First-principles data

Task: estimate the PBEsol result for the band of the skeletal bend at N bonded to two C and Hf (mixed with the Hf-N stretch of N bonded to two C and Hf; rock of CH3 bonded to N; one mode per cell) at the reacting site after the step O-H* + HfCp(NMe2)3 → O-Hf(NMe2)3* + CpH on low-cristobalite SiO2(101) (single-silanol coverage: 4.9 nm⁻²) (cell area 1.6 nm²) (remark: such values missed their lab check in r2SCAN+rVV10; the product may have lower forms).
Answer: band position (harmonic approximation) 488 cm-1

Task: estimate the HSE06 on r²SCAN+rVV10 geometries result for a HfS2 monolayer on a polar single-layer CuGaP2Se6 substrate (HfS2 on the polar layer's Cu-free face, √3×√3 on 1×1 cells twisted by 30°, polar layer strained to fit with its dipole pointing away from the interface) (remark: not checked against measurements).
Answer: computed E_gap 1.40 eV

Q: What does PBEsol give for Pt_5 cluster on 1L-MoTe2 (lowest-energy structure found, unreacted with the surface) (remark: the same calculation in r2SCAN+rVV10 missed its lab check)?
A: The −E_form per atom of the adsorbed cluster, relative to isolated adatoms (positive = stable) is 0.56 eV, the binding energy of one atom to the rest of the adsorbed cluster, relative to an isolated adatom (positive if bound) is 0.64 eV, the E_f/atom, referenced to the bulk metal is 1.85 eV and the dissociation energy into adsorbed 3-atom and 2-atom clusters is 1.91 eV.

Task: estimate the r2SCAN result for an O atom (bonded to 3 In and 1 Zn; 2.97 Å from the defect) at an O vacancy with one H 4.0 Å away (charge -1; as H on metal; the missing O was bonded to 2 In and 2 Zn; the metals nearest to the vacant site are Ga at 1.6 Å, In at 1.6 Å, Zn at 2.1 Å, Ga at 3.2 Å and Zn at 3.4 Å) in amorphous In-Ga-Zn oxide (In:Ga:Zn = 3:1:1) (remark: not checked against measurements; a learned potential made the glass; it may ionize in a larger cell; metals trap two of the electrons, and in HSE06 such forms are almost never as stable as charge +1; without the cell's charged background, about 0.2 eV higher per unit of positive charge; with the core hole its sign may differ).
Answer: initial-state contribution to the O 1s binding energy shift from the average over O atoms in the defect-free film -0.15 eV and initial-state O 1s core-level binding energy shift relative to the same atom in the defect-free structure -0.27 eV

Q: What does harmonic transition-state theory on rev-vdW-DF2 give for the reaction AlI3* → AlI2* + I* on Al-terminated θ-CuAl2(001) precovered with 2.2 Me-amd per nm² (1.83 nm² cell, Me-amd: N,N'-dimethylacetamidinate) (remark: this method missed its lab check on clean surfaces' barriers; the layer rearranges into a higher form than its reference, and a lower one may exist; the layer has a lower arrangement that the search missed; may be too fast, as any rise to the separated fragments isn't counted)?
A: The log10 of the rate constant of the forward reaction in s⁻¹ at 200 °C is 8.4, the log10 of the rate constant of the forward reaction in s⁻¹ at 300 °C is 9.1 and the log10 of the rate constant of the forward reaction in s⁻¹ at 400 °C is 9.7.

Q: What does TASK on r²SCAN+rVV10 geometries give for (0001)-oriented wurtzite Al0.67Sc0.33N between short-circuited titanium-terminated TiN(111) electrodes (8 cation planes thick, ordered alloy with zigzag chains of the rarer cation, rock-salt TiN strained to fit the film, single domain, with 1/3 F added for each outermost cation at its top interface, polarized away from the top interface) (remark: not checked against measurements; the electrode is strained by up to 5.6%; an interface reacted; a band edge is near the Fermi level in r2SCAN+rVV10, so carriers may spill into the film)?
A: The n-type Schottky barrier shift at the top interface with respect to the stoichiometric case is -0.39 eV.

Task: estimate the optB88-vdW//rev-vdW-DF2 result for the decomposition of adsorbed SiH2Cl2 to adsorbed SiH2Cl and adsorbed Cl on silicon-terminated NbSi2(10-12) with 13.7 preadsorbed silicon atoms per square nanometer (surface cell area 1.53 nm²) (remark: not checked against measurements; the surface itself rearranges; the layer has a lower arrangement that the search missed).
Answer: reaction energy for separately adsorbed reactants and products -1.09 eV

Q: What does HSE06 ΔSCF on r²SCAN+rVV10 geometries give for a surface Ti atom (bonded to 5 O, and to N of the adsorbate; 0.7 Å below the adsorbate-free surface's top heavy atom) beside intact adsorbed benzotriazole on bare anatase TiO2(101) (coverage 0.86 per nm²) (remark: its lab check passed, but had no case like this; less sure, as electrons probably drifted into a level that the hole pulls down; less sure for a transition metal in a compound)?
A: The Ti 2p3/2 BE shift from the substrate signal is -0.02 eV.

Task: estimate the transition-state theory on PBEsol result for the W monomer on a monolayer of Ir strained pseudomorphically to Cu(111) (remark: not checked against measurements; the adatom is metastable, as it's lower once it enters or rearranges the surface; the adatom is partly embedded, or the surface buckles under it; the added element's arrangement is assumed; the prefactor is assumed, and may be tenfold off).
Answer: exchange rate per path with a surface atom at 25 °C 11 s⁻¹, exchange rate per path with a surface atom at 100 °C 3100 s⁻¹, exchange rate per path with a surface atom at 250 °C 2.2e+06 s⁻¹ and exchange rate per path with a surface atom at 400 °C 8.6e+07 s⁻¹

Task: estimate the r²SCAN+rVV10 result for the etch step *OH + *OH → *O + H2O(g) (H2O forming from OH and a neighbouring OH; once the site has reacted with 2 HBr) on Y2O3(111) (bixbyite, Ia-3, clean surface) (1.94 nm² surface cell) (remark: the initial surface may have a lower form).
Answer: computed energy gap E_g of the thin slab with its surface states prior to the reaction 3.52 eV

Q: What does HISS give for Zn on Si's site near the interface of pseudomorphic Si0.75Ge0.25 on Si(001) (2.0 Å into the Si0.75Ge0.25 from interface 1, at a site bonded to 4 Si, Fermi level at the VBM of Si0.75Ge0.25, against hcp Zn and Si) (remark: one site in one model; a hybrid's energy for a metal is a doubtful reference; not checked against measurements)?
A: The ΔH_f (q = 0) is 2.62 eV, the ΔH_f (q = -1) is 2.70 eV and the ΔH_f (q = -2) is 3.24 eV.

Q: What does rev-vdW-DF2//r²SCAN+rVV10 give for the reaction O-SiH(NMe2)2* + H2O → O-SiH(NMe2)(OH)* + HNMe2 (co-reactant's ligand exchange; following O-H* + SiH(NMe2)3 → O-SiH(NMe2)2* + HNMe2; the grafted Si is bonded to one O of the surface) on hydroxylated monoclinic HfO2 (-111) with terminal and bridging OH densities of 2.3 and 2.3 nm⁻² respectively (1.31 nm² supercell) (remark: not checked against measurements; includes a rearrangement after desorption; the by-product is still bonded)?
A: The desorption energy of the gas-phase product is -0.24 eV.

Task: estimate the harmonic transition-state theory on RPBE//rev-vdW-DF2 result for the TiSi2(111) surface reaction SiH2Cl2* → SiH2Cl* + Cl* (C54 structure, Si-terminated slab, 5.9 at./nm² of preadsorbed I) (surface cell area 1.36 nm²) (remark: the surface itself rearranges; the layer has a lower arrangement that the search missed; counts from the reactant's rearranged layer; the saddle is mainly another motion than the bond's breaking).
Answer: 300 °C reverse rate constant per site at unit coverages, log10(k/s⁻¹) 5.2

Q: What does r2SCAN give for In diffusing by the vacancy mechanism in V2N (space group P-31m, no. 162) (occupying the V lattice site, associated with a missing V atom) (remark: not checked against measurements; the host rearranges differently round the pair and the lone vacancy)?
A: The binding energy of the solute–vacancy pair (positive values mean binding) is 0.83 eV.

Q: What does r2SCAN give for a Ga atom (neighbours O at 1.81, 1.82, 1.86 and 1.92 Å; nearest metal Ga at 2.76 Å; 2.17 Å from the defect) at an O vacancy (charge +2; the missing O was bonded to 1 In and 2 Ga; nearest metals Ga at 2.2 Å, In at 2.3 Å, Ga at 2.7 Å, Ga at 2.9 Å and Ga at 3.3 Å) in In-Ga-O in the amorphous phase (In:Ga at. ratio 1:5) (remark: not checked against measurements; a learned potential made the glass; without the cell's charged background, about 0.2 eV higher per unit of positive charge; with the core hole its sign may differ)?
A: The initial-state contribution to the Ga 1s binding energy shift from the average over Ga atoms in the defect-free film is 0.63 eV and the initial-state Ga 1s core-level binding energy shift relative to the same atom in the defect-free structure is 0.69 eV.

Q: What does G0W0@ωB97X-D3(BJ)//ωB97X-D3(BJ) give for gaseous GaF3(CO) (name: carbonyltrifluorogallium)?
A: The binding energy of occupied level 1, counted from the highest, with levels of like energy grouped is 14.5 eV.